The (11-20) surface plane of rubidium calcium trichloride (RbCaCl3) in R3c (7.5 Å film) was studied in BEEF-vdW (remark: doubtful: it includes the strain energy of another functional's geometry), where its surface energy per unit area equals 0.3 J m-2. Within HSE06, the (1 0 0) surface plane of TiV3 intermetallic in P4/nmm (6.0 Å film) (remark: doubtful: it includes the strain energy of another functional's geometry) is found to have a surface energy per unit area of 2.4 J m-2. The (11-20) surface plane of Ti3TaIn2C2 (titanium tantalum indium carbide) in P3m1 (4.7 Å film) was studied in HSE06 (remark: doubtful: it includes the strain energy of another functional's geometry), where its surface energy per unit area equals 2.4 J m-2. a half-Heusler lithium zinc arsenide(1 1 0) slab (12.5 Å film) was studied in PET-OMAD-S (machine-learned potential), where its surface energy per unit area equals 0.6 J m-2. Within HSE06, a laurionite-type HPbOI(0 1 0) slab (10.4 Å film) is found to have a surface energy per unit area of 0.2 J m-2. The (11-20) surface plane of In6Sn intermetallic in R-3 (14.0 Å film) was studied in PBEsol, where its surface energy per unit area equals 0.4 J m-2. The (010) surface of Mg2Cd3Se2Te3 in Cm (8.9 Å film) was studied in r2SCAN+SOC (remark: doubtful: it includes the strain energy of another functional's geometry), where its surface energy per unit area equals 0.3 J m-2. a Hg5Se3Te2(0 1 0) slab in Imm2 (11.1 Å film) was studied in Stillinger-Weber (force field), where its surface energy per unit area equals 0.5 J m-2. The (11-20) surface plane of CsCdBiBr6 (cesium cadmium bismuth bromide) in P312 (10.9 Å film) was studied in r2SCAN, where its surface energy per unit area equals 0.2 J m-2. The (1 1 0) surface plane of Co2ZnAl3 intermetallic in P4/mmm (8.1 Å film) was studied in SevenNet-0 (machine-learned potential), where its surface energy per unit area equals 1.5 J m-2. The (100) surface of Pd4Ni5 in I4/mmm (7.8 Å film) was studied in PET-OMat-S (machine-learned potential), where its surface energy per unit area equals 1.9 J m-2. Within EAM (force field), the (1 1 0) surface plane of MoPt5Cu4 intermetallic in P4/mmm (5.8 Å film) is found to have a surface energy per unit area of 2.4 J m-2. Within r2SCAN+SOC, the (1 1 0) surface plane of TaNbWMo intermetallic in P4mm (4.5 Å film) (remark: doubtful: it includes the strain energy of another functional's geometry) is found to have a surface energy per unit area of 3.0 J m-2. Within PBEsol, the (1 0 0) surface plane of FePd2Cu intermetallic in I4/mmm (5.8 Å film) is found to have a surface energy per unit area of 2.1 J m-2. Within PBEsol, the (100) surface of RbAgO2 in C2/c (16.3 Å film) is found to have a surface energy per unit area of 0.4 J m-2. Within HSE06, the (010) surface of Ru3GaAl2 in Cmmm (12.6 Å film) (remark: doubtful: it includes the strain energy of another functional's geometry) is found to have a surface energy per unit area of 2.6 J m-2. Within HSE12s, the (11-20) surface plane of MgCuAs (magnesium copper arsenide) in P3m1 (4.1 Å film) (remark: doubtful: it includes the strain energy of another functional's geometry) is found to have a surface energy per unit area of 0.7 J m-2. Within r2SCAN+rVV10, the (10-10) surface plane of Ni6Cu3Sn2Sb (nickel copper tin antimonide) in P-3m1 (10.8 Å film) is found to have a surface energy per unit area of 1.7 J m-2. The (11-20) surface plane of RbHgBiBr6 (rubidium mercury bismuth bromide) in P312 (3.7 Å film) was studied in PBEsol, where its surface energy per unit area equals 0.1 J m-2. The (1 1 0) surface plane of TaNb4Mo5 intermetallic in P4/mmm (4.5 Å film) was studied in HSE06 (remark: doubtful: it includes the strain energy of another functional's geometry), where its surface energy per unit area equals 2.9 J m-2. Within r2SCAN, the (1 0 0) surface plane of Mg2PtPd3 intermetallic in Cmmm (4.0 Å film) is found to have a surface energy per unit area of 1.6 J m-2. Within HSE06, the (0001) surface plane of Fe7Co2 intermetallic in P-3m1 (14.6 Å film) (remark: doubtful: it includes the strain energy of another functional's geometry) is found to have a surface energy per unit area of 2.6 J m-2. Within r2SCAN, the (11-20) surface plane of InBiSe2 (indium bismuth selenide) in R3m (4.2 Å film) is found to have a surface energy per unit area of 0.2 J m-2. Within PBEsol, the (1 0 1) surface plane of Mg4NiCu intermetallic in P4/mcc (8.0 Å film) is found to have a surface energy per unit area of 1.1 J m-2. The (001) surface of MgFe4Sn6 in I-42m (9.5 Å film) was studied in SevenNet-0 (machine-learned potential), where its surface energy per unit area equals 0.9 J m-2. Within EAM (force field), the (110) surface of TaW2Mo4 in I4mm (8.9 Å film) is found to have a surface energy per unit area of 2.3 J m-2. Within BEEF-vdW, the (1 0 1) surface plane of Ca5Ag4Zn intermetallic in P4/mmm (3.6 Å film) (remark: doubtful: it includes the strain energy of another functional's geometry) is found to have a surface energy per unit area of 0.7 J m-2. Within PET-OMat-S (machine-learned potential), the (1 1 0) surface plane of Ca3Pd2Ag intermetallic in P4/mmm (10.0 Å film) is found to have a surface energy per unit area of 0.6 J m-2. The (0001) surface plane of Sc6Sn2O (scandium tin oxide) in P-3m1 (20.4 Å film) was studied in r2SCAN+D3(BJ)-ATM, where its surface energy per unit area equals 1.5 J m-2. Within HSEsol, the (1 1 0) surface plane of Fe3Pd5 intermetallic in P4/mmm (5.7 Å film) (remark: doubtful: it includes the strain energy of another functional's geometry) is found to have a surface energy per unit area of 1.8 J m-2. Within r2SCAN, the (1 1 0) surface plane of La8PtAu2 intermetallic in C2/m (5.0 Å film) is found to have a surface energy per unit area of 0.7 J m-2. The (1 0 0) surface plane of PtNi3Al4 intermetallic in I4/mmm (6.2 Å film) was studied in HSE06 (remark: doubtful: it includes the strain energy of another functional's geometry), where its surface energy per unit area equals 1.6 J m-2.